Relaxed structures from a DFT study of an adlayer of chd on Al/Ru-terminated RuAl(110)

They can include metastable forms and reference structures, such as a clean host or a free molecule. Learned potentials proposed many of the starting structures, and made any amorphous part.

A slab (Al56C12H16Ru56), relaxed in rev-vdW-DF2 with the first 56 atoms held:
140
Lattice="14.6617 0 0 -4.8872 12.0953 0 0 0 25" pbc="T T F"
Al 3.665 0 6
Al 10.996 0 6
Ru 1.222 0.864 6
Ru 8.553 0.864 6
Al 6.109 1.728 6
Al 13.44 1.728 6
Ru 3.665 2.592 6
Ru 10.996 2.592 6
Al 1.222 3.456 6
Al 8.553 3.456 6
Ru -1.222 4.32 6
Ru 6.109 4.32 6
Al 3.665 5.184 6
Al 10.996 5.184 6
Ru 1.222 6.048 6
Ru 8.553 6.048 6
Al -1.222 6.912 6
Al 6.109 6.912 6
Ru 3.665 7.776 6
Ru 10.996 7.776 6
Al 1.222 8.639 6
Al 8.553 8.639 6
Ru -1.222 9.503 6
Ru 6.109 9.503 6
Al -3.665 10.367 6
Al 3.665 10.367 6
Ru 1.222 11.231 6
Ru 8.553 11.231 6
Al 0 0 8.116
Al 7.331 0 8.116
Ru 4.887 0.864 8.116
Ru 12.218 0.864 8.116
Al 2.444 1.728 8.116
Al 9.774 1.728 8.116
Ru 0 2.592 8.116
Ru 7.331 2.592 8.116
Al 4.887 3.456 8.116
Al 12.218 3.456 8.116
Ru 2.444 4.32 8.116
Ru 9.774 4.32 8.116
Al 0 5.184 8.116
Al 7.331 5.184 8.116
Ru -2.444 6.048 8.116
Ru 4.887 6.048 8.116
Al 2.444 6.912 8.116
Al 9.774 6.912 8.116
Ru 0 7.776 8.116
Ru 7.331 7.776 8.116
Al -2.444 8.639 8.116
Al 4.887 8.639 8.116
Ru 2.444 9.503 8.116
Ru 9.774 9.503 8.116
Al 0 10.367 8.116
Al 7.331 10.367 8.116
Ru -2.444 11.231 8.116
Ru 4.887 11.231 8.116
Ru 1.212 0.875 10.219
Ru 8.543 0.875 10.219
Al 6.084 1.714 10.223
Al 13.415 1.714 10.223
Ru 3.672 2.596 10.215
Ru 11.002 2.595 10.215
Al 1.229 3.469 10.192
Al 8.56 3.469 10.191
Ru -1.215 4.314 10.207
Ru 6.116 4.314 10.208
Al 3.672 5.192 10.208
Al 11.003 5.192 10.208
Ru 1.221 6.054 10.208
Ru 8.552 6.054 10.208
Al -1.23 6.909 10.208
Al 6.101 6.909 10.207
Ru 3.656 7.785 10.213
Ru 10.987 7.784 10.212
Al 1.212 8.639 10.187
Al 8.544 8.64 10.186
Ru -1.233 9.504 10.214
Ru 6.099 9.503 10.215
Al -3.655 10.393 10.216
Al 3.677 10.393 10.216
Ru 1.221 11.236 10.208
Ru 8.55 11.237 10.209
Al -1.234 12.093 10.296
Al 6.096 12.092 10.295
Al 2.466 1.717 12.271
Al 9.797 1.717 12.27
Ru 0.026 2.597 12.271
Ru 7.357 2.596 12.27
Al 4.9 3.453 12.326
Al 12.231 3.456 12.324
Ru 2.444 4.319 12.294
Ru 9.773 4.32 12.293
Al -0.001 5.175 12.343
Al 7.329 5.175 12.343
Ru -2.434 6.049 12.306
Ru 4.896 6.048 12.306
Ru 0.029 7.756 12.295
Ru 7.361 7.756 12.293
Al -2.43 8.635 12.343
Al 4.903 8.634 12.345
Ru 2.438 9.473 12.262
Ru 9.766 9.472 12.264
Al -0.002 10.372 12.25
Al 7.327 10.374 12.253
Al 2.437 12.077 12.332
Al 9.768 12.077 12.334
Al 2.466 6.897 12.352
Al 9.798 6.897 12.352
Ru 4.916 0.843 12.509
Ru 12.246 0.846 12.507
Ru -2.47 11.196 12.505
Ru 4.86 11.195 12.505
H -0.25 9.432 14.412
H 7.108 9.474 14.413
C 2.654 0.028 14.533
C 9.976 0.04 14.529
C 3.782 0.98 14.483
C 11.096 1.001 14.471
C 5.117 0.526 14.696
C 12.434 0.561 14.695
H 3.535 2.018 14.733
H 10.839 2.039 14.713
C -2.008 10.725 14.669
C 5.327 10.739 14.671
H 1.696 0.442 14.862
H 9.015 0.446 14.86
H 5.824 1.285 15.044
H 13.132 1.33 15.04
H -2.853 10.149 15.056
C -0.648 10.202 15.118
H 4.488 10.158 15.061
C 6.694 10.232 15.122
H 1.425 10.864 15.152
H 8.756 10.92 15.191
C 0.427 11.278 15.381
C 7.749 11.323 15.397
H -0.797 9.625 16.048
H 6.549 9.646 16.047
H 0.433 11.498 16.466
H 7.729 11.553 16.48

A slab (Al56C12H16Ru56), relaxed in rev-vdW-DF2 with the first 56 atoms held:
140
Lattice="14.6617 0 0 -4.8872 12.0953 0 0 0 25" pbc="T T F"
Al 3.665 0 6
Al 10.996 0 6
Ru 1.222 0.864 6
Ru 8.553 0.864 6
Al 6.109 1.728 6
Al 13.44 1.728 6
Ru 3.665 2.592 6
Ru 10.996 2.592 6
Al 1.222 3.456 6
Al 8.553 3.456 6
Ru -1.222 4.32 6
Ru 6.109 4.32 6
Al 3.665 5.184 6
Al 10.996 5.184 6
Ru 1.222 6.048 6
Ru 8.553 6.048 6
Al -1.222 6.912 6
Al 6.109 6.912 6
Ru 3.665 7.776 6
Ru 10.996 7.776 6
Al 1.222 8.639 6
Al 8.553 8.639 6
Ru -1.222 9.503 6
Ru 6.109 9.503 6
Al -3.665 10.367 6
Al 3.665 10.367 6
Ru 1.222 11.231 6
Ru 8.553 11.231 6
Al 0 0 8.116
Al 7.331 0 8.116
Ru 4.887 0.864 8.116
Ru 12.218 0.864 8.116
Al 2.444 1.728 8.116
Al 9.774 1.728 8.116
Ru 0 2.592 8.116
Ru 7.331 2.592 8.116
Al 4.887 3.456 8.116
Al 12.218 3.456 8.116
Ru 2.444 4.32 8.116
Ru 9.774 4.32 8.116
Al 0 5.184 8.116
Al 7.331 5.184 8.116
Ru -2.444 6.048 8.116
Ru 4.887 6.048 8.116
Al 2.444 6.912 8.116
Al 9.774 6.912 8.116
Ru 0 7.776 8.116
Ru 7.331 7.776 8.116
Al -2.444 8.639 8.116
Al 4.887 8.639 8.116
Ru 2.444 9.503 8.116
Ru 9.774 9.503 8.116
Al 0 10.367 8.116
Al 7.331 10.367 8.116
Ru -2.444 11.231 8.116
Ru 4.887 11.231 8.116
Al 3.693 0.017 10.225
Al 10.999 0.01 10.194
Ru 1.231 0.846 10.217
Ru 8.554 0.866 10.213
Al 13.445 1.727 10.207
Ru 3.668 2.58 10.208
Ru 10.991 2.605 10.21
Al 1.223 3.446 10.206
Al 8.53 3.439 10.216
Ru -1.215 4.319 10.209
Ru 6.103 4.332 10.214
Al 3.646 5.174 10.186
Al 11.015 5.193 10.186
Ru 1.215 6.049 10.209
Ru 8.559 6.035 10.214
Al -1.222 6.921 10.205
Al 6.131 6.928 10.217
Ru 3.671 7.763 10.21
Ru 10.994 7.787 10.208
Al 1.217 8.64 10.207
Ru -1.231 9.521 10.216
Ru 6.108 9.501 10.213
Al -3.693 10.35 10.225
Al 3.662 10.357 10.194
Ru 1.22 11.235 10.217
Ru 8.554 11.228 10.216
Al 6.121 1.741 10.297
Al 8.541 8.626 10.297
Al 7.322 0.011 12.278
Ru 12.204 0.857 12.293
Al 9.772 1.727 12.328
Ru 0.012 2.58 12.301
Al 4.888 3.448 12.252
Al 12.244 3.444 12.344
Ru 2.437 4.33 12.294
Ru 9.821 4.317 12.261
Al 0 5.183 12.344
Al 7.331 5.184 12.327
Ru -2.436 6.037 12.293
Ru 4.841 6.049 12.261
Al 2.417 6.923 12.344
Al 9.774 6.919 12.251
Ru -0.013 7.787 12.301
Al 4.89 8.64 12.328
Ru 2.458 9.51 12.293
Al 0.002 10.376 12.332
Al 7.34 10.357 12.278
Ru -2.444 11.231 12.264
Ru 4.887 11.231 12.277
Al 9.772 12.086 12.332
Al 2.454 1.729 12.355
Al -2.454 8.638 12.354
Ru 4.881 0.899 12.517
Ru 7.359 2.646 12.506
Ru 7.304 7.721 12.507
Ru 9.781 9.468 12.517
H 5.132 4.381 14.419
H 9.528 5.977 14.42
C 6.034 0.758 14.481
C 7.151 1.72 14.536
C 7.515 8.645 14.538
C 8.633 9.605 14.484
C 4.695 1.199 14.702
C 6.913 3.117 14.672
C 7.751 7.248 14.673
C 9.972 9.163 14.702
H 8.376 10.643 14.727
H 1.405 11.816 14.723
H 8.116 1.317 14.858
H 6.551 9.049 14.859
H 3.991 0.434 15.045
H -3.985 9.927 15.044
C 5.549 3.626 15.128
H 7.757 3.695 15.059
H 6.907 6.67 15.059
C 9.115 6.737 15.128
H 3.486 2.933 15.208
H 11.18 7.424 15.194
C 4.495 2.533 15.405
C 10.173 7.827 15.4
H 5.696 4.209 16.055
H 8.967 6.158 16.058
H 4.523 2.3 16.488
H 10.155 8.057 16.483

A slab (Al56C18H24Ru56), relaxed in rev-vdW-DF2 with the first 56 atoms held:
154
Lattice="14.6617 0 0 -4.8872 12.0953 0 0 0 25" pbc="T T F"
Al 3.665 0 6
Al 10.996 0 6
Ru 1.222 0.864 6
Ru 8.553 0.864 6
Al 6.109 1.728 6
Al 13.44 1.728 6
Ru 3.665 2.592 6
Ru 10.996 2.592 6
Al 1.222 3.456 6
Al 8.553 3.456 6
Ru -1.222 4.32 6
Ru 6.109 4.32 6
Al 3.665 5.184 6
Al 10.996 5.184 6
Ru 1.222 6.048 6
Ru 8.553 6.048 6
Al -1.222 6.912 6
Al 6.109 6.912 6
Ru 3.665 7.776 6
Ru 10.996 7.776 6
Al 1.222 8.639 6
Al 8.553 8.639 6
Ru -1.222 9.503 6
Ru 6.109 9.503 6
Al -3.665 10.367 6
Al 3.665 10.367 6
Ru 1.222 11.231 6
Ru 8.553 11.231 6
Al 0 0 8.116
Al 7.331 0 8.116
Ru 4.887 0.864 8.116
Ru 12.218 0.864 8.116
Al 2.444 1.728 8.116
Al 9.774 1.728 8.116
Ru 0 2.592 8.116
Ru 7.331 2.592 8.116
Al 4.887 3.456 8.116
Al 12.218 3.456 8.116
Ru 2.444 4.32 8.116
Ru 9.774 4.32 8.116
Al 0 5.184 8.116
Al 7.331 5.184 8.116
Ru -2.444 6.048 8.116
Ru 4.887 6.048 8.116
Al 2.444 6.912 8.116
Al 9.774 6.912 8.116
Ru 0 7.776 8.116
Ru 7.331 7.776 8.116
Al -2.444 8.639 8.116
Al 4.887 8.639 8.116
Ru 2.444 9.503 8.116
Ru 9.774 9.503 8.116
Al 0 10.367 8.116
Al 7.331 10.367 8.116
Ru -2.444 11.231 8.116
Ru 4.887 11.231 8.116
Al 3.696 0.017 10.207
Al 11.006 0.019 10.187
Ru 1.231 0.844 10.21
Ru 8.556 0.867 10.221
Al 13.445 1.731 10.213
Ru 3.658 2.585 10.197
Ru 10.99 2.605 10.212
Al 1.212 3.449 10.207
Al 8.53 3.438 10.228
Ru -1.227 4.327 10.214
Ru 6.109 4.332 10.199
Al 3.647 5.177 10.169
Al 11 5.188 10.182
Ru 8.553 6.041 10.213
Ru 1.203 6.053 10.206
Al -1.209 6.939 10.228
Al 6.135 6.939 10.215
Ru 3.675 7.77 10.208
Ru 10.997 7.78 10.205
Ru -1.228 9.519 10.226
Ru 6.102 9.514 10.218
Al -3.698 10.342 10.213
Al 3.641 10.353 10.204
Ru 1.225 11.236 10.219
Ru 8.558 11.23 10.217
Al 6.112 1.727 10.303
Al 8.539 8.631 10.303
Al 1.228 8.652 10.298
Al 4.897 3.427 12.209
Ru 4.863 6.008 12.235
Al 2.424 6.935 12.235
Al 9.77 6.926 12.246
Ru -2.452 11.229 12.243
Al 7.327 0.005 12.285
Al 14.654 0.004 12.339
Ru 12.198 0.856 12.301
Al 2.448 1.728 12.33
Al 9.755 1.734 12.341
Ru 0.019 2.589 12.303
Ru 2.46 4.342 12.277
Ru 9.825 4.315 12.274
Al 7.348 5.17 12.329
Ru 12.207 6.013 12.273
Al -2.44 8.613 12.33
Al 4.888 8.623 12.323
Al 7.352 10.348 12.274
Al 0.012 10.369 12.278
Ru 4.905 11.235 12.255
Al 12.25 3.43 12.354
Al 0.008 5.186 12.359
Ru 4.853 0.866 12.52
Ru 7.311 2.632 12.523
Ru 7.293 7.718 12.518
Ru 0.011 7.754 12.511
Ru 2.504 9.514 12.516
Ru 9.802 9.475 12.53
H 3.358 6.634 14.316
H 3.564 3.618 14.368
H 9.489 5.948 14.423
C 7.525 8.655 14.541
C 0.325 8.8 14.498
C 1.631 9.486 14.549
C 8.66 9.598 14.495
C 5.674 0.984 14.57
C 4.396 1.607 14.627
C 6.915 1.777 14.565
C 2.846 8.752 14.648
C 6.865 3.196 14.664
H 5.462 4.862 14.717
C 7.738 7.253 14.677
C 0.252 7.388 14.693
C 9.991 9.131 14.709
H 8.421 10.637 14.749
H -0.543 9.416 14.762
H 7.82 1.254 14.89
H 6.571 9.075 14.872
H 1.627 10.506 14.936
H 3.585 0.978 15.006
C 4.269 3.066 15.046
H 7.774 3.675 15.043
H -0.71 7.002 15.044
H 3.696 9.316 15.042
H 0.87 12.063 14.959
H 1.433 5.62 15.15
H 6.888 6.691 15.074
C 9.095 6.717 15.13
C 2.83 7.286 15.06
H -3.957 9.884 15.059
C 5.593 3.863 15.181
H 11.172 7.365 15.164
C 1.434 6.703 15.364
C 10.178 7.786 15.394
H 3.751 3.083 16.021
H 3.459 7.179 15.962
H 8.939 6.146 16.064
H 5.768 4.056 16.256
H 1.254 6.8 16.453
H 10.184 8.006 16.48

A slab (Al56C18H24Ru56), relaxed in rev-vdW-DF2 with the first 56 atoms held:
154
Lattice="14.6617 0 0 -4.8872 12.0953 0 0 0 25" pbc="T T F"
Al 3.665 0 6
Al 10.996 0 6
Ru 1.222 0.864 6
Ru 8.553 0.864 6
Al 6.109 1.728 6
Al 13.44 1.728 6
Ru 3.665 2.592 6
Ru 10.996 2.592 6
Al 1.222 3.456 6
Al 8.553 3.456 6
Ru -1.222 4.32 6
Ru 6.109 4.32 6
Al 3.665 5.184 6
Al 10.996 5.184 6
Ru 1.222 6.048 6
Ru 8.553 6.048 6
Al -1.222 6.912 6
Al 6.109 6.912 6
Ru 3.665 7.776 6
Ru 10.996 7.776 6
Al 1.222 8.639 6
Al 8.553 8.639 6
Ru -1.222 9.503 6
Ru 6.109 9.503 6
Al -3.665 10.367 6
Al 3.665 10.367 6
Ru 1.222 11.231 6
Ru 8.553 11.231 6
Al 0 0 8.116
Al 7.331 0 8.116
Ru 4.887 0.864 8.116
Ru 12.218 0.864 8.116
Al 2.444 1.728 8.116
Al 9.774 1.728 8.116
Ru 0 2.592 8.116
Ru 7.331 2.592 8.116
Al 4.887 3.456 8.116
Al 12.218 3.456 8.116
Ru 2.444 4.32 8.116
Ru 9.774 4.32 8.116
Al 0 5.184 8.116
Al 7.331 5.184 8.116
Ru -2.444 6.048 8.116
Ru 4.887 6.048 8.116
Al 2.444 6.912 8.116
Al 9.774 6.912 8.116
Ru 0 7.776 8.116
Ru 7.331 7.776 8.116
Al -2.444 8.639 8.116
Al 4.887 8.639 8.116
Ru 2.444 9.503 8.116
Ru 9.774 9.503 8.116
Al 0 10.367 8.116
Al 7.331 10.367 8.116
Ru -2.444 11.231 8.116
Ru 4.887 11.231 8.116
Ru 1.216 0.858 10.208
Ru 8.537 0.873 10.194
Al 6.12 1.731 10.216
Al 13.433 1.733 10.193
Ru 3.664 2.582 10.208
Ru 10.987 2.607 10.235
Al 1.242 3.458 10.226
Ru -1.217 4.323 10.2
Ru 6.114 4.311 10.196
Ru 1.234 6.029 10.202
Ru 8.549 6.058 10.229
Al -1.205 6.913 10.197
Al 6.078 6.886 10.209
Ru 3.665 7.78 10.214
Ru 11.001 7.766 10.201
Al 1.214 8.641 10.19
Al 8.588 8.666 10.195
Ru -1.229 9.521 10.198
Ru 6.124 9.482 10.216
Al 3.673 10.374 10.202
Ru 1.221 11.234 10.208
Ru 8.543 11.229 10.215
Al -1.245 12.085 10.239
Al 6.095 12.081 10.207
Al 8.56 3.471 10.264
Al 3.68 5.183 10.296
Al 10.976 5.167 10.252
Al -3.683 10.356 10.3
Al 9.79 1.66 12.24
Al 4.91 3.454 12.246
Al 7.299 5.233 12.236
Al 2.452 6.895 12.249
Ru 7.347 7.818 12.237
Al -2.447 8.65 12.235
Al 7.343 0.024 12.333
Ru 4.913 0.87 12.275
Ru 12.239 0.855 12.294
Al 2.439 1.713 12.297
Ru -0.03 2.579 12.28
Al 12.227 3.462 12.298
Al 0.041 5.175 12.345
Ru -2.379 6.053 12.277
Al 9.813 6.894 12.283
Ru 0.012 7.782 12.278
Al 4.874 8.619 12.349
Ru 2.408 9.525 12.28
Al -0.026 10.378 12.348
Ru 4.879 11.196 12.307
Al -4.873 12.077 12.272
Ru 7.386 2.619 12.428
Al 7.32 10.389 12.352
Ru 2.441 4.316 12.506
Ru 4.904 6.064 12.517
Ru 9.742 9.438 12.546
Ru -2.437 11.204 12.508
Ru 9.803 4.311 12.774
H 7.313 2.831 14.318
C 8.447 3.128 14.328
H -2.644 7.72 14.422
H 2.63 7.809 14.394
C 3.547 4.19 14.482
C 4.661 5.157 14.537
C -3.511 11.357 14.489
C 8.636 4.545 14.599
C 10.027 10.402 14.555
H 1.126 0.299 14.737
H 11.325 1.825 14.701
H 3.81 3.153 14.721
C 10.978 3.957 14.695
C 2.206 4.626 14.694
H 7.796 5.239 14.724
C 4.417 6.554 14.669
C 10.255 9.005 14.697
C -2.171 10.905 14.688
H 12.012 4.307 14.808
C 9.976 4.974 14.833
H 9.108 1.145 14.941
H 5.616 4.754 14.887
H 9.068 10.813 14.881
H 1.503 3.859 15.036
H -1.458 11.664 15.028
H 10.208 6.007 15.096
C 3.046 7.058 15.11
H 5.252 7.143 15.059
H 9.411 8.438 15.101
C -3.04 8.485 15.134
H -0.968 9.153 15.148
C 9.243 2.196 15.244
H 0.987 6.362 15.174
C 10.732 2.573 15.27
C 1.995 5.964 15.386
C -1.965 9.566 15.382
H 3.182 7.652 16.032
H -3.175 7.917 16.073
H 8.815 2.287 16.259
H 11.121 2.541 16.305
H 2.012 5.739 16.471
H -1.953 9.793 16.466

A slab (Al56C18H24Ru56), relaxed in rev-vdW-DF2 with the first 56 atoms held:
154
Lattice="14.6617 0 0 -4.8872 12.0953 0 0 0 25" pbc="T T F"
Al 3.665 0 6
Al 10.996 0 6
Ru 1.222 0.864 6
Ru 8.553 0.864 6
Al 6.109 1.728 6
Al 13.44 1.728 6
Ru 3.665 2.592 6
Ru 10.996 2.592 6
Al 1.222 3.456 6
Al 8.553 3.456 6
Ru -1.222 4.32 6
Ru 6.109 4.32 6
Al 3.665 5.184 6
Al 10.996 5.184 6
Ru 1.222 6.048 6
Ru 8.553 6.048 6
Al -1.222 6.912 6
Al 6.109 6.912 6
Ru 3.665 7.776 6
Ru 10.996 7.776 6
Al 1.222 8.639 6
Al 8.553 8.639 6
Ru -1.222 9.503 6
Ru 6.109 9.503 6
Al -3.665 10.367 6
Al 3.665 10.367 6
Ru 1.222 11.231 6
Ru 8.553 11.231 6
Al 0 0 8.116
Al 7.331 0 8.116
Ru 4.887 0.864 8.116
Ru 12.218 0.864 8.116
Al 2.444 1.728 8.116
Al 9.774 1.728 8.116
Ru 0 2.592 8.116
Ru 7.331 2.592 8.116
Al 4.887 3.456 8.116
Al 12.218 3.456 8.116
Ru 2.444 4.32 8.116
Ru 9.774 4.32 8.116
Al 0 5.184 8.116
Al 7.331 5.184 8.116
Ru -2.444 6.048 8.116
Ru 4.887 6.048 8.116
Al 2.444 6.912 8.116
Al 9.774 6.912 8.116
Ru 0 7.776 8.116
Ru 7.331 7.776 8.116
Al -2.444 8.639 8.116
Al 4.887 8.639 8.116
Ru 2.444 9.503 8.116
Ru 9.774 9.503 8.116
Al 0 10.367 8.116
Al 7.331 10.367 8.116
Ru -2.444 11.231 8.116
Ru 4.887 11.231 8.116
Al 3.697 0.027 10.212
Al 11.02 0.014 10.204
Ru 1.228 0.85 10.226
Ru 8.558 0.854 10.217
Ru 3.662 2.59 10.205
Ru 10.987 2.596 10.207
Al 1.207 3.429 10.227
Al 8.528 3.43 10.217
Ru -1.205 4.318 10.204
Ru 6.109 4.326 10.212
Al 3.663 5.181 10.182
Al 11.012 5.19 10.168
Ru 1.227 6.041 10.214
Ru 8.552 6.038 10.199
Al -1.211 6.921 10.207
Al 6.131 6.929 10.229
Ru 3.671 7.763 10.212
Ru 11.003 7.782 10.199
Al 1.216 8.636 10.214
Ru -1.231 9.525 10.211
Ru 6.105 9.501 10.221
Al 3.654 10.349 10.188
Al -3.697 10.351 10.207
Ru 1.215 11.232 10.217
Ru 8.548 11.228 10.219
Al 6.119 1.735 10.304
Al 13.435 1.718 10.299
Al 8.55 8.642 10.302
Al 4.889 3.445 12.242
Al 12.236 3.433 12.23
Ru 9.801 4.363 12.238
Al 9.761 6.944 12.213
Ru -2.437 11.237 12.242
Al 7.309 0.02 12.275
Al 14.647 0.002 12.278
Al 9.771 1.748 12.321
Al 2.435 1.757 12.331
Ru 2.451 4.356 12.271
Al 7.317 5.195 12.33
Ru 12.199 6.028 12.275
Ru 4.839 6.052 12.277
Ru -0.018 7.78 12.304
Al -2.448 8.642 12.331
Al 4.904 8.635 12.34
Ru 2.461 9.514 12.302
Al 0.006 10.367 12.342
Al 7.333 10.362 12.284
Ru 4.869 11.23 12.254
Al -0.011 5.184 12.358
Al 2.413 6.939 12.355
Ru 4.854 0.895 12.532
Ru 12.156 0.853 12.515
Ru -0.015 2.618 12.515
Ru 7.362 2.645 12.518
Ru 7.35 7.735 12.523
Ru 9.81 9.506 12.519
H 11.228 3.71 14.305
H 5.217 4.484 14.429
H 11.04 6.734 14.35
C 5.958 0.797 14.512
C -0.344 1.608 14.512
C 7.11 1.719 14.547
C 13.024 0.899 14.552
C 11.794 1.608 14.643
C 7.735 8.625 14.556
C 10.256 8.763 14.629
C 8.986 9.402 14.567
C 4.635 1.29 14.706
C -0.3 3.022 14.692
C 6.923 3.126 14.675
C 7.766 7.207 14.671
H 0.532 1.01 14.79
H 9.138 5.518 14.788
H 1.289 11.852 14.778
H 8.057 1.284 14.877
H 6.834 9.163 14.871
H 8.157 11.974 14.939
H 10.954 1.029 15.036
H 0.652 3.431 15.048
H 6.849 6.742 15.047
C 10.364 7.302 15.045
H -3.588 9.382 15.009
H 8.915 10.42 14.956
H 3.905 0.556 15.06
H 3.483 3.094 15.087
C 11.778 3.075 15.051
C 5.579 3.691 15.127
H 7.783 3.672 15.071
H -1.521 4.774 15.102
C 9.026 6.536 15.212
C 13.161 3.696 15.342
C 4.457 2.652 15.362
H 11.152 3.171 15.957
H 10.907 7.27 16.006
H 5.744 4.239 16.073
H 8.848 6.39 16.295
H 4.4 2.45 16.45
H -1.321 3.63 16.434

A slab (Al56C18H24Ru56), relaxed in rev-vdW-DF2 with the first 56 atoms held:
154
Lattice="14.6617 0 0 -4.8872 12.0953 0 0 0 25" pbc="T T F"
Al 3.665 0 6
Al 10.996 0 6
Ru 1.222 0.864 6
Ru 8.553 0.864 6
Al 6.109 1.728 6
Al 13.44 1.728 6
Ru 3.665 2.592 6
Ru 10.996 2.592 6
Al 1.222 3.456 6
Al 8.553 3.456 6
Ru -1.222 4.32 6
Ru 6.109 4.32 6
Al 3.665 5.184 6
Al 10.996 5.184 6
Ru 1.222 6.048 6
Ru 8.553 6.048 6
Al -1.222 6.912 6
Al 6.109 6.912 6
Ru 3.665 7.776 6
Ru 10.996 7.776 6
Al 1.222 8.639 6
Al 8.553 8.639 6
Ru -1.222 9.503 6
Ru 6.109 9.503 6
Al -3.665 10.367 6
Al 3.665 10.367 6
Ru 1.222 11.231 6
Ru 8.553 11.231 6
Al 0 0 8.116
Al 7.331 0 8.116
Ru 4.887 0.864 8.116
Ru 12.218 0.864 8.116
Al 2.444 1.728 8.116
Al 9.774 1.728 8.116
Ru 0 2.592 8.116
Ru 7.331 2.592 8.116
Al 4.887 3.456 8.116
Al 12.218 3.456 8.116
Ru 2.444 4.32 8.116
Ru 9.774 4.32 8.116
Al 0 5.184 8.116
Al 7.331 5.184 8.116
Ru -2.444 6.048 8.116
Ru 4.887 6.048 8.116
Al 2.444 6.912 8.116
Al 9.774 6.912 8.116
Ru 0 7.776 8.116
Ru 7.331 7.776 8.116
Al -2.444 8.639 8.116
Al 4.887 8.639 8.116
Ru 2.444 9.503 8.116
Ru 9.774 9.503 8.116
Al 0 10.367 8.116
Al 7.331 10.367 8.116
Ru -2.444 11.231 8.116
Ru 4.887 11.231 8.116
Al 3.69 0.016 10.246
Al 11.018 0.018 10.217
Ru 1.224 0.858 10.204
Ru 8.556 0.861 10.208
Ru 3.666 2.583 10.237
Ru 11.001 2.58 10.198
Al 1.198 3.431 10.213
Al 8.554 3.446 10.229
Ru -1.227 4.332 10.207
Ru 6.128 4.316 10.19
Al 3.683 5.188 10.186
Al 10.974 5.168 10.19
Ru 1.223 6.032 10.201
Ru 8.547 6.051 10.201
Al -1.197 6.933 10.224
Al 6.112 6.917 10.2
Ru 3.671 7.785 10.194
Ru 11.002 7.755 10.209
Al 8.551 8.641 10.212
Ru -1.223 9.498 10.207
Ru 6.105 9.519 10.212
Al -3.67 10.352 10.206
Al 3.648 10.356 10.222
Ru 1.224 11.227 10.232
Ru 8.545 11.235 10.213
Al 6.108 1.716 10.253
Al 13.454 1.739 10.304
Al 1.214 8.629 10.302
Al 12.218 3.446 12.233
Al 4.889 3.505 12.229
Al 2.446 6.917 12.207
Al 14.639 0.016 12.266
Al 2.423 1.727 12.287
Al 9.754 1.745 12.33
Ru 2.447 4.337 12.26
Ru 9.777 4.337 12.299
Al -0.035 5.207 12.315
Al 7.335 5.168 12.325
Ru 4.898 6.053 12.288
Ru 12.151 6.056 12.258
Al 9.727 6.926 12.346
Ru 7.299 7.779 12.295
Al -2.433 8.636 12.331
Al 4.87 8.666 12.335
Ru 9.781 9.506 12.3
Al -0.004 10.371 12.253
Al 7.337 10.368 12.341
Ru -2.463 11.214 12.277
Ru 4.908 11.245 12.266
Al 2.477 12.035 12.266
Ru 7.295 2.567 12.399
Ru 12.187 0.905 12.526
Ru 0.033 2.659 12.518
Ru 0 7.74 12.526
Ru 2.447 9.455 12.52
Ru 4.862 0.886 12.767
C 6.085 2.188 14.299
H 7.19 2.561 14.305
H 12.459 4.468 14.376
C 13.299 0.821 14.502
C -0.233 1.769 14.546
H 1.996 5.522 14.46
C 5.996 0.773 14.618
H 3.114 3.303 14.644
H 3.882 6.816 14.567
C 0.386 8.499 14.586
C 2.892 8.761 14.634
C 1.593 9.34 14.567
C 3.62 1.203 14.654
C 11.966 1.284 14.702
C -0.447 3.173 14.664
C 0.481 7.083 14.652
H 6.897 0.174 14.788
C 4.684 0.258 14.835
H 2.618 0.771 14.774
H 5.272 4.143 14.832
H 8.654 11.88 14.761
H 0.713 1.356 14.907
H -0.537 8.974 14.933
H 1.468 10.358 14.937
H -0.406 6.568 15.032
H 3.682 9.42 15.008
H 11.249 0.536 15.054
H 10.777 3.054 15.13
H 0.398 3.739 15.066
C 12.853 3.709 15.098
C 1.788 6.425 15.085
C 3.053 7.324 15.116
H -0.387 11.319 15.128
C 3.762 2.607 15.221
C 5.218 3.096 15.179
C 11.772 2.639 15.367
H -1.665 4.295 16.024
H 1.622 6.026 16.103
H 5.654 3.082 16.194
H 3.408 7.386 16.161
H 3.376 2.616 16.258
H 11.762 2.432 16.456
